DFT results

Compound  Method  Remark  0 K thermochemical threshold energy [eV]
SiH2Br⁻ + Cl dissociation channel of electron attachment to an isolated SiH2ClBr molecule  CCSD(T)//ωB97X-D3(BJ)  not checked against measurements  2.64
process TiOI(g) + e⁻ → TiI(g) + O⁺(g) + 2e⁻  ωB97M-V//ωB97X-D3(BJ)  not checked against measurements  20.74
production of SiH3⁻ plus AlH by dissociative attachment of a free electron to vapor-phase AlH(SiH3)  ωB97M-V//ωB97X-D3(BJ)  not checked against measurements  -0.05
gas-phase dissociative ionization e⁻ + BCl2(NMe2) → BCl(NMe2) + Cl⁺ + 2 e⁻  PBE0-D3(BJ)//ωB97X-D3(BJ)  not checked against measurements  18.04